Calculations on an S atom (bonded to O of the surface) of adsorbed atomic S on amorphous HfO2 with 6.7 OH per nm² (coverage 0.84 per nm²) with PBEsol ΔSCF on r²SCAN+rVV10 geometries (remark: its lab check passed, but had no case like this; one small patch, and a learned potential made the glass; a bond of the surface opens) yield a core-level S 2p3/2 binding energy (from the vacuum level of the adsorbate-free surface, calibrated to one measured line) of 167.31 eV. With RPBE ΔSCF on r²SCAN+rVV10 geometries, we obtain for an S atom (bonded to 3 O and C) of intact adsorbed MeSO3H on adsorbate-free Co(0001) (areal coverage of 1.19 per square nanometer) (remark: its lab check passed, but had no case like this; at best metastable, as a reacted form is lower) a core-level S 2p3/2 binding energy (from the Fermi level, calibrated to one measured line) of 168.29 eV.